Calculated properties

Crystal & Case & Functional & Remark & Result \\
\hline
Si₂₇C₁₈O₄₅H₅₄ model of organosilicate glass (SiCOH) with a methyl-to-silicon ratio of 2:3 & one HCl molecule, at one cell's bottleneck, centred 1.82 Å from the nearest atom of the undisturbed glass, closest contact H to H 2.24 Å & transition-state theory on r²SCAN+rVV10 & not checked against measurements; the glass is a bond-switching model; may hold only below about 10^5 Pa; a lower path may be missing; uncertain by an order of magnitude or more; a real film may be far more permeable & log10 of the permeability in mol/(m s Pa) (that cell's, dilute gas, 25 °C) -15.9 \\
Al₂O₃ film on a cation-terminated (001) In₀.₅Ga₀.₅As substrate & In atom (bonded to 3 As at 2.57 to 2.58 Å; 3.1 Å from the defect's centre; 3.7 Å into the In0.5Ga0.5As from the interface) at an As vacancy (charge +1; 1.9 Å into the In0.5Ga0.5As from the interface) in a stack & PBEsol ΔSCF on HSE06 geometries & atoms' shifts narrowly missed their lab check; one small model of the interface; the alloy is an ordered stand-in; not converged with the cell's size & core-level In 3d binding-energy shift (relative to the mean line inside the In0.5Ga0.5As without the defect) 0.50 eV; initial-state part of the In 3d shift (relative to the mean line inside the In0.5Ga0.5As without the defect) 0.51 eV \\